Calculations on rock-salt zirconium carbide in Fm-3m, no. 225 with SCAN yield a DOS near E_F (about ±0.4 eV) of 0.141 states/eV per atom.
With PBEsol, we obtain for Si2GeC in P-4m2, no. 115 a DOS near E_F (about ±0.4 eV) of 0.201 states/eV per atom.
Calculations on hexagonal niobium diboride with r2SCAN yield a DOS near E_F (about ±0.4 eV) of 0.322 states/eV per atom.
With PBE, we obtain for AuCu3-type In3Sc a DOS near E_F (about ±0.4 eV) of 0.488 states/eV per atom.
With WC, we obtain for Mo in Im-3m a DOS near E_F (about ±0.4 eV) of 0.650 states/eV per atom.